An O atom (bonded to 2 In, 1 Ga and 1 Zn at 1.93 to 2.27 Å) in amorphous InGaZnO4 of low density (5.24 g/cm³) (defect-free, quenched sample 2) was studied in LAK on r2SCAN geometries (remark: such values missed their lab check; a learned potential made the glass), where its ¹⁷O NMR quadrupolar coupling parameter C_Q equals 2.60 MHz.